crystal; symmetry; system; theory; substitutional energy [eV]
Ba3ScRu2O9; P-3m1; Ca substituting for Ba (site 1 of 2), 1 in 6; PET-OMat-S (machine-learned potential); 0.3
MgCd2ZnTe4; Pmm2, no. 25; beryllium replacing magnesium, site fraction 1/4; PET-MAD-S 1.6 (machine-learned potential); 1.4